Computed values

* ScHfRhZn [P4mm]: DFT-HSE06 (remark: doubtful: it includes the strain energy of another functional's geometry) heat of formation -0.7 eV per atom
* TaMoIr2Co4 [Amm2]: DFT-r2SCAN density of electronic states g(E) within roughly 0.4 eV on either side of the Fermi level 0.625 states/eV per atom, spin polarisation near the Fermi level -23.29 %, largest local spin magnetic moment μ_spin 1.241 μ_B
* Cu₂Ni₂Ru [R3̄m, No. 166], (101̄1) face, 4.4-Å-thick slab: r2SCAN+SOC density of electronic states g(E) within roughly 0.2 eV on either side of the Fermi level 1.257 states/eV per atom
* AgCs₂CuO₄ [Amm2, No. 38], neutral Va_Cu center, 32-atom cell, chemical potentials of the pure elements: MACE-MPA-0 (machine-learned potential) ΔEf 3.7 eV
* Be₂GeP₄Sn [I4̄, No. 82], Pb_Ge center, 1 of 4 replaced: DFT-r2SCAN substitution energy 1.1 eV
* NaHgSe [C2/m], (010) surface, 8.0 Å film: DFT-PBEsol conduction band minimum below the vacuum level 3.3 eV
* La2Cr2CSi2 [I4/mmm], Sb substituting for Si, 25% Sb: rMS-RPBEl density of electronic states g(E) within roughly 0.4 eV on either side of the Fermi level 0.804 states/eV per atom
* AuH₂Li [R3̄m, No. 166], (112̄0) face, 7.8-Å-thick slab: DFT-PBEsol valence band maximum below the vacuum level 4.6 eV
* Hf3B2 [P4/mbm]: DFT-PBEsol density of electronic states g(E) within roughly 0.4 eV on either side of the Fermi level 0.799 states/eV per atom
* HfPd₄Sc₃ [R3̄m, No. 166], Nb_Hf center, 1 of 4 replaced: DFT-r2SCAN substitution energy 1.5 eV
* S₂Te₅Zn₇ [R3m, No. 160], neutral Va_S center (site 2 of 2), 42-atom cell, chemical potentials of the pure elements: DFT-r2SCAN ΔEf 3.7 eV
* RuTe₂Zr₆ [P31m, No. 157], P_Te center, 1 of 6 replaced: DFT-PBEsol density of electronic states g(E) within roughly 0.4 eV on either side of the Fermi level 0.800 states/eV per atom
* SSb₂SeTe [C2/m, No. 12]: r2SCAN+D3(BJ) heat of formation -0.3 eV per atom
* Cl₂I₂K₂Mg [I4/mmm, No. 139], neutral Va_K center, 35-atom cell, chemical potentials of the pure elements: r2SCAN+D4 ΔEf 4.8 eV
* AlAs₄In₅Sb₂ [P1, No. 1], neutral Va_As center (site 1 of 4), supercell size: 24 atoms: DFT-r2SCAN average outward movement of the atoms coordinating the defect site -0.207 Å, maximum displacement of a host atom from its unrelaxed position 0.759 Å
* GeLa₂Rh₃ [P6₃/mmc, No. 194]: DFT-PBEsol heat of formation -0.8 eV per atom